Calculated properties

Crystal & Space group & Case & Functional & Remark & Result \\
\hline
SrAg$_{2}$SeTe & P3m1, #156 & neutral Te$_{Se}$ defect, 30-atom supercell, elemental reference states & DFT-HSE06 & doubtful: it includes the strain energy of another functional's geometry & formation energy E$_{f}$ 0.4 eV \\
IrSnS$_{4}$ & C2/m, #12 & - & DFT (LDA) & doubtful: it includes the strain energy of another functional's geometry & formation energy -0.5 eV per atom \\
CaHfN2 & R-3m & - & LAK & - & atomic volume 13 Å³ per atom \\
IrPd$_{2}$Sn$_{4}$ & - & (10$\bar{1}$1) surface slab, approximately 11 Å thick, indexed in the ordered unit cell, with Ga on the outermost Sn sites & DFT-r2SCAN & - & E$_{vac}$ − E$_{F}$ 4.4 eV \\
Ti$_{2}$RuAu & P4/mmm, #123 & Ta$_{Ti}$ defect, 1 out of 16 & DFT-HSE06 & - & density of states within about 0.4 eV of the Fermi energy 0.542 states/eV per atom \\
LiBa$_{2}$RuO$_{6}$(110) surface & Fm$\bar{3}$m, #225 & 5.6-Å-thick slab & HISS & - & maximum spin magnetic moment on a single atom 0.556 μB \\
IrRhCoNi & R3m & (11-20) surface, 7.9 Å film & HISS & doubtful & E$_{vac}$ − E$_{F}$ 4.4 eV \\
Zr$_{4}$CN$_{3}$(11$\bar{2}$0) surface & P$\bar{3}$m1, #164 & 4.8-Å-thick slab & DFT-r2SCAN & - & surface energy γ 2.7 J/m2 \\
SrCu$_{2}$Sn(11$\bar{2}$0) surface & P6$_{3}$/mmc, #194 & 8.8-Å-thick slab & rev-vdW-DF2 & - & density of states within about 0.2 eV of the Fermi energy 0.505 states/eV per atom \\
CrMnCoSi(110) surface & F$\bar{4}$3m, #216 & 4.0-Å-thick slab & DFT-PBEsol & doubtful & calculated band-gap energy 0.0 eV \\
Ga$_{2}$AlN$_{3}$ & Pm, #6 & neutral V$_{N}$ defect (site 4 of 6), simulation box of 48 atoms & DFT-HSE06 & - & mean radial shift ⟨Δr⟩ of the defect's first neighbours (negative if inward) -0.015 Å; displacement d$_{max}$ of the most displaced host atom 0.056 Å \\
TaSn2SSe5 & Cm & sheet, 1 layer & r²SCAN+D3(BJ) & - & formation energy -0.5 eV per atom \\
V2Al3 & C2/m & neutral V vacancy, 30-atom cell & HISS & - & density of states within about 0.4 eV of the Fermi energy 0.288 states/eV per atom \\
orthorhombic CaVO$_{3}$(100) surface & Pnma, #62 & 8.0-Å-thick slab & DFT-PBEsol & doubtful & E$_{vac}$ − E$_{F}$ 3.7 eV \\
NiAu$_{4}$Zn$_{3}$(110) surface & P4/mmm, #123 & 4.4-Å-thick slab & PET-OMat-S (machine-learned potential) & - & surface energy γ 0.7 J/m2 \\
MgCd$_{3}$Zn$_{2}$O$_{6}$ & Cm, #8 & Mn$_{Zn}$ defect (site 1 of 2), 1 out of 4 & DFT-HSE06 & doubtful & calculated largest energy gap near the Fermi level 1.116 eV \\
Sc$_{2}$PdCu & P4/mmm, #123 & - & r²SCAN+SOC & - & density of states within about 0.2 eV of the Fermi energy 0.643 states/eV per atom; mean Fermi velocity ⟨v$_{F}$⟩ 5.389 10⁵ m/s \\
Ti$_{2}$CoCu(110) surface & P4mm, #99 & 4.3-Å-thick slab & DFT-PBEsol & - & density of states within about 0.2 eV of the Fermi energy 1.178 states/eV per atom; maximum spin magnetic moment on a single atom 0.000 μB \\
Ga6Al2N3As5 & P1 & O substituting for N (site 2 of 3), 1 in 6 & BLYP+D3 & doubtful: it includes the strain energy of another functional's geometry & substitution energy -2.1 eV \\
SrCa$_{2}$PbTe$_{4}$ & P2/m, #10 & neutral Sr$_{i}$ defect, simulation box of 32 atoms & DFT-r2SCAN & - & displacement d$_{max}$ of the most displaced host atom 3.340 Å \\
ScAu$_{5}$(10$\bar{1}$0) surface & P$\bar{6}$2m, #189 & 13.0-Å-thick slab & DFT-HSE06 & doubtful: it includes the strain energy of another functional's geometry & surface energy γ 1.0 J/m2 \\
VCr3 & Cmcm & (001) surface, 6.0 Å film & r²SCAN+rVV10 & - & density of states within about 0.2 eV of the Fermi energy 1.191 states/eV per atom \\
Sc2IrCo & Fm-3m & neutral Co-on-Ir antisite, 32-atom cell & DFT-HSE06 & - & density of states within about 0.4 eV of the Fermi energy 0.357 states/eV per atom; DOS spin polarization near E$_{F}$ -15.95 %; net spin magnetic moment per cell 3.084 μB; maximum spin magnetic moment on a single atom 1.579 μB \\
ScTi$_{4}$Ir$_{5}$(110) surface & P4/mmm, #123 & 8.3-Å-thick slab & HSEsol & - & calculated band-gap energy 0.0 eV \\